First-principles data

HSE06 (partly with r2SCAN force constants) + T-matrix and Boltzmann transport predicts that the point defect K_{Ga} in wurtzite GaN (charge -2, no free-carrier scattering, 1e20 defects/cm³) (remark: the same calculation in r2SCAN missed its lab check on dopants that give free carriers; the defect's scattering is probably a little low) has a mean inverse phonon lifetime at 1 THz from defect-induced force-constant changes alone of 0.32 ns⁻¹, a mean inverse phonon lifetime at 1.5 THz from defect-induced force-constant changes alone of 2.0 ns⁻¹, a mean inverse phonon lifetime at 2 THz from defect-induced force-constant changes alone of 13 ns⁻¹, a mean inverse phonon lifetime at 3 THz from defect-induced force-constant changes alone of 190 ns⁻¹, a mean inverse phonon lifetime at 4 THz from defect-induced force-constant changes alone of 77 ns⁻¹ and a mean inverse phonon lifetime at 6 THz from defect-induced force-constant changes alone of 70 ns⁻¹.
HSE06 (partly with r2SCAN force constants) + T-matrix and Boltzmann transport predicts that Zn on Ga's site in β-Ga2O3 (space group C2/m) (tetrahedral Ga site, charge -1, no free-carrier scattering, 1e20 defects/cm³) (remark: the same calculation in r2SCAN missed its lab check on dopants that give free carriers; the defect's scattering is probably a little low; the longest shear waves are probably too slow) has a mean inverse phonon lifetime at 1 THz from defect-induced force-constant changes alone of 0.086 ns⁻¹.
HSE06 (partly with r2SCAN force constants) + T-matrix and Boltzmann transport predicts that Cu on B's site in c-BN (charge -2, no free-carrier scattering, 1e20 defects/cm³) (remark: the same calculation in r2SCAN missed its lab check on dopants that give free carriers; the defect's scattering is probably a little low; from a small supercell, whose images affect the defect strongly) has a mean inverse phonon lifetime at 3 THz from defect-induced force-constant changes alone of 0.092 ns⁻¹, a mean inverse phonon lifetime at 4 THz from defect-induced force-constant changes alone of 0.30 ns⁻¹, a mean inverse phonon lifetime at 6 THz from defect-induced force-constant changes alone of 1.7 ns⁻¹, a mean inverse phonon lifetime at 8 THz from defect-induced force-constant changes alone of 7.5 ns⁻¹, a mean inverse phonon lifetime at 12 THz from defect-induced force-constant changes alone of 160 ns⁻¹ and a mean inverse phonon lifetime at 16 THz from defect-induced force-constant changes alone of 150 ns⁻¹.
HSE06 (partly with r2SCAN force constants) + T-matrix and Boltzmann transport gives Ca on Zn's site in wurtzite ZnO (space group P63mc) (neutral, 1e20 defects/cm³) (remark: the same calculation in r2SCAN missed its lab check; the longest shear waves are probably too slow) a mean inverse phonon lifetime at 0.5 THz from defect-induced force-constant changes alone of 0.051 ns⁻¹ and a mean inverse phonon lifetime at 1 THz from defect-induced force-constant changes alone of 0.66 ns⁻¹.
r2SCAN + T-matrix and Boltzmann transport gives B on Ga's site in zinc-blende GaP (space group F-43m) (neutral, 1e20 defects/cm³) (remark: this method missed its lab check) a mean inverse phonon lifetime at 0.5 THz from defect-induced force-constant changes alone of 0.0036 ns⁻¹, a mean inverse phonon lifetime at 1 THz from defect-induced force-constant changes alone of 0.062 ns⁻¹, a mean inverse phonon lifetime at 1.5 THz from defect-induced force-constant changes alone of 0.41 ns⁻¹, a mean inverse phonon lifetime at 2 THz from defect-induced force-constant changes alone of 2.1 ns⁻¹ and a mean inverse phonon lifetime at 3 THz from defect-induced force-constant changes alone of 26 ns⁻¹.
r2SCAN + T-matrix and Boltzmann transport predicts that the point defect H_{C} in 3C-SiC (charge +1, H relaxed off the site, like an interstitial beside a vacancy, no free-carrier scattering, 1e20 defects/cm³) (remark: this method missed its lab check on dopants that give free carriers; the defect's scattering is probably a little low) has a mean inverse phonon lifetime at 2 THz from defect-induced force-constant changes alone of 1.8 ns⁻¹, a mean inverse phonon lifetime at 3 THz from defect-induced force-constant changes alone of 21 ns⁻¹, a mean inverse phonon lifetime at 4 THz from defect-induced force-constant changes alone of 270 ns⁻¹, a mean inverse phonon lifetime at 6 THz from defect-induced force-constant changes alone of 210 ns⁻¹, a mean inverse phonon lifetime at 8 THz from defect-induced force-constant changes alone of 160 ns⁻¹ and a mean inverse phonon lifetime at 12 THz from defect-induced force-constant changes alone of 110 ns⁻¹.
PBEsol (partly with r2SCAN force constants) + T-matrix and Boltzmann transport gives the point defect Sb_{P} in zinc-blende AlP (space group F-43m) (neutral, 1e20 defects/cm³) (remark: the same calculation in r2SCAN missed its lab check) a mean inverse phonon lifetime at 1 THz from defect-induced force-constant changes alone of 0.018 ns⁻¹, a mean inverse phonon lifetime at 1.5 THz from defect-induced force-constant changes alone of 0.12 ns⁻¹, a mean inverse phonon lifetime at 2 THz from defect-induced force-constant changes alone of 0.61 ns⁻¹, a mean inverse phonon lifetime at 3 THz from defect-induced force-constant changes alone of 15 ns⁻¹, a mean inverse phonon lifetime at 4 THz from defect-induced force-constant changes alone of 50 ns⁻¹ and a mean inverse phonon lifetime at 6 THz from defect-induced force-constant changes alone of 32 ns⁻¹.
r2SCAN + T-matrix and Boltzmann transport gives the point defect F_{i} in bixbyite In2O3 (charge -1, no free-carrier scattering, 1e20 defects/cm³) (remark: this method missed its lab check on dopants that give free carriers; the defect's scattering is probably a little low) a mean inverse phonon lifetime at 0.5 THz from defect-induced force-constant changes alone of 0.030 ns⁻¹, a mean inverse phonon lifetime at 1 THz from defect-induced force-constant changes alone of 0.39 ns⁻¹, a mean inverse phonon lifetime at 1.5 THz from defect-induced force-constant changes alone of 1.6 ns⁻¹, a mean inverse phonon lifetime at 2 THz from defect-induced force-constant changes alone of 4.6 ns⁻¹, a mean inverse phonon lifetime at 3 THz from defect-induced force-constant changes alone of 21 ns⁻¹ and a mean inverse phonon lifetime at 4 THz from defect-induced force-constant changes alone of 26 ns⁻¹.
PBEsol (partly with r2SCAN force constants) + T-matrix and Boltzmann transport predicts that the point defect C_{B} in cubic BAs (neutral, 1 unpaired electron, 1e20 defects/cm³) (remark: the same calculation in r2SCAN missed its lab check; leaves out scattering by the defect's spin or reorientation; rough, as its electronic state depends on the k-points; sensitive to a small gap between the defect's levels) has a mean inverse phonon lifetime at 1.5 THz from defect-induced force-constant changes alone of 0.16 ns⁻¹, a mean inverse phonon lifetime at 2 THz from defect-induced force-constant changes alone of 0.57 ns⁻¹, a mean inverse phonon lifetime at 3 THz from defect-induced force-constant changes alone of 3.9 ns⁻¹, a mean inverse phonon lifetime at 4 THz from defect-induced force-constant changes alone of 19 ns⁻¹, a mean inverse phonon lifetime at 6 THz from defect-induced force-constant changes alone of 26 ns⁻¹ and a mean inverse phonon lifetime at 8 THz from defect-induced force-constant changes alone of 29 ns⁻¹.
r2SCAN + T-matrix and Boltzmann transport predicts that the point defect H_{As} in zinc-blende AlAs (neutral, H relaxed off the site, like an interstitial beside a vacancy, 1e20 defects/cm³) (remark: this method missed its lab check) has a mean inverse phonon lifetime at 0.5 THz from defect-induced force-constant changes alone of 0.075 ns⁻¹, a mean inverse phonon lifetime at 1 THz from defect-induced force-constant changes alone of 1.9 ns⁻¹, a mean inverse phonon lifetime at 1.5 THz from defect-induced force-constant changes alone of 39 ns⁻¹, a mean inverse phonon lifetime at 2 THz from defect-induced force-constant changes alone of 160 ns⁻¹, a mean inverse phonon lifetime at 3 THz from defect-induced force-constant changes alone of 73 ns⁻¹ and a mean inverse phonon lifetime at 4 THz from defect-induced force-constant changes alone of 89 ns⁻¹.
HSE06 (partly with r2SCAN force constants) + T-matrix and Boltzmann transport predicts that the point defect P_{Zn} in ZnInGaO4 (space group R3m) (ordered model, charge +3, no free-carrier scattering, 1e20 defects/cm³) (remark: the same calculation in r2SCAN missed its lab check on dopants that give free carriers; the defect's scattering is probably a little low; the real, disordered material conducts heat much less well) has a mean inverse phonon lifetime at 0.5 THz from defect-induced force-constant changes alone of 0.17 ns⁻¹, a mean inverse phonon lifetime at 1 THz from defect-induced force-constant changes alone of 3.0 ns⁻¹, a mean inverse phonon lifetime at 1.5 THz from defect-induced force-constant changes alone of 19 ns⁻¹, a mean inverse phonon lifetime at 2 THz from defect-induced force-constant changes alone of 88 ns⁻¹, a mean inverse phonon lifetime at 3 THz from defect-induced force-constant changes alone of 110 ns⁻¹ and a mean inverse phonon lifetime at 4 THz from defect-induced force-constant changes alone of 130 ns⁻¹.
r2SCAN + T-matrix and Boltzmann transport predicts that the point defect Ge_{Al} in wurtzite AlN (space group P63mc) (charge +1, no free-carrier scattering, 1e20 defects/cm³) (remark: this method missed its lab check on dopants that give free carriers; the defect's scattering is probably a little low) has a mean inverse phonon lifetime at 2 THz from defect-induced force-constant changes alone of 0.014 ns⁻¹, a mean inverse phonon lifetime at 3 THz from defect-induced force-constant changes alone of 0.085 ns⁻¹, a mean inverse phonon lifetime at 4 THz from defect-induced force-constant changes alone of 0.28 ns⁻¹, a mean inverse phonon lifetime at 6 THz from defect-induced force-constant changes alone of 1.5 ns⁻¹, a mean inverse phonon lifetime at 8 THz from defect-induced force-constant changes alone of 8.7 ns⁻¹ and a mean inverse phonon lifetime at 12 THz from defect-induced force-constant changes alone of 10 ns⁻¹.
PBEsol (partly with r2SCAN force constants) + T-matrix and Boltzmann transport gives the point defect Te_{C} in C (space group Fd-3m) (charge -1, 1 unpaired electron, Te relaxed off the site, no free-carrier scattering, 1e20 defects/cm³) (remark: the same calculation in r2SCAN missed its lab check on dopants that give free carriers; leaves out scattering by the defect's spin or reorientation; from a small supercell, whose images affect the defect strongly) a mean inverse phonon lifetime at 4 THz from defect-induced force-constant changes alone of 0.66 ns⁻¹, a mean inverse phonon lifetime at 6 THz from defect-induced force-constant changes alone of 4.3 ns⁻¹, a mean inverse phonon lifetime at 8 THz from defect-induced force-constant changes alone of 26 ns⁻¹, a mean inverse phonon lifetime at 12 THz from defect-induced force-constant changes alone of 120 ns⁻¹, a mean inverse phonon lifetime at 16 THz from defect-induced force-constant changes alone of 180 ns⁻¹ and a mean inverse phonon lifetime at 24 THz from defect-induced force-constant changes alone of 170 ns⁻¹.
HSE06 (partly with r2SCAN force constants) + T-matrix and Boltzmann transport predicts that the point defect As_{Al} in corundum (Al2O3) (neutral, 1e20 defects/cm³) (remark: the same calculation in r2SCAN missed its lab check) has a mean inverse phonon lifetime at 2 THz from defect-induced force-constant changes alone of 0.55 ns⁻¹, a mean inverse phonon lifetime at 3 THz from defect-induced force-constant changes alone of 3.0 ns⁻¹, a mean inverse phonon lifetime at 4 THz from defect-induced force-constant changes alone of 11 ns⁻¹, a mean inverse phonon lifetime at 6 THz from defect-induced force-constant changes alone of 120 ns⁻¹, a mean inverse phonon lifetime at 8 THz from defect-induced force-constant changes alone of 160 ns⁻¹ and a mean inverse phonon lifetime at 12 THz from defect-induced force-constant changes alone of 120 ns⁻¹.
r2SCAN + T-matrix and Boltzmann transport gives vanadium at the hafnium position in m-HfO2 (charge +1, no free-carrier scattering, 1e20 defects/cm³) (remark: this method missed its lab check on dopants that give free carriers; the defect's scattering is probably a little low; the host's anharmonic force constants fit less well than usual) a mean inverse phonon lifetime at 1.5 THz from defect-induced force-constant changes alone of 6.2 ns⁻¹, a mean inverse phonon lifetime at 2 THz from defect-induced force-constant changes alone of 40 ns⁻¹, a mean inverse phonon lifetime at 3 THz from defect-induced force-constant changes alone of 75 ns⁻¹, a mean inverse phonon lifetime at 4 THz from defect-induced force-constant changes alone of 64 ns⁻¹, a mean inverse phonon lifetime at 6 THz from defect-induced force-constant changes alone of 78 ns⁻¹ and a mean inverse phonon lifetime at 8 THz from defect-induced force-constant changes alone of 110 ns⁻¹.
HSE06 (partly with r2SCAN force constants) + T-matrix and Boltzmann transport gives the point defect Au_{i} in Ge-I (charge +1, no free-carrier scattering, 1e20 defects/cm³) (remark: the same calculation in r2SCAN missed its lab check on dopants that give free carriers; rough, as an atom is too loosely held to be harmonic) a mean inverse phonon lifetime at 0.5 THz from defect-induced force-constant changes alone of 0.038 ns⁻¹, a mean inverse phonon lifetime at 1 THz from defect-induced force-constant changes alone of 0.74 ns⁻¹, a mean inverse phonon lifetime at 1.5 THz from defect-induced force-constant changes alone of 13 ns⁻¹, a mean inverse phonon lifetime at 2 THz from defect-induced force-constant changes alone of 81 ns⁻¹, a mean inverse phonon lifetime at 3 THz from defect-induced force-constant changes alone of 72 ns⁻¹ and a mean inverse phonon lifetime at 4 THz from defect-induced force-constant changes alone of 97 ns⁻¹.